Simulation summary

- RuAl(110) slab, initially bare, with N surface coverage of 16.0 atoms per square nanometre, 1.00 nm² cell: r²SCAN+rVV10 (remark: a rebuilt layer, which a real surface needn't reach; from a provisional projection; r2SCAN+rVV10's magnetism here may be an artefact) ICOHP before modification, averaged over the intact back bonds between Ru and lifted surface Al bound to 3 added N -2.08 eV, ICOHP on the modified surface averaged over the intact backbonds to Ru neighbors of a raised surface Al bearing 3 added N -0.70 eV
- initially clean Ru(0001) after adsorption of 11.9 Br atoms per nm², 0.76 nm² cell: r²SCAN+rVV10 (remark: a rebuilt layer, which a real surface needn't reach; from a provisional projection) ⟨ICOHP⟩ of intact Ru–Ru back bonds, before modification, surface Ru sites taking up 1 added Br -1.58 eV, avg. ICOHP (Ru–Ru back bonds, intact), after modification, surface Ru bound to 1 added Br -1.56 eV